* SnZn2Ir4Ge (space group P4/mmm, tetragonal): DFT (r2SCAN) Fermi-level density of states 0.31 per eV per atom
* RhNiCo2 (space group I4/mmm, tetragonal): DFT (r2SCAN) Fermi-level density of states 0.70 per eV per atom
* In6MgSc5 (space group Immm, orthorhombic): DFT (r2SCAN) Fermi-level density of states 0.49 per eV per atom
* AgNi5Te8 (space group F-43m): DFT (r2SCAN) Fermi-level density of states 0.62 per eV per atom